Computed values

crystal	case	functional	remark	calculated energy band gap (counting any defect levels) [eV]
ZrO2 in the tetragonal P42/nmc structure with Nd replacing 6.25% of the cations, charge-balanced by vacancies on 1.56% of the O sites	epitaxially strained to the (001) plane of the polar phase at 0% biaxial strain, in its own lowest-energy orientation, single Zr30Nd2O63 SQS	r2SCAN+rVV10	not checked against measurements; 4f levels left out	4.47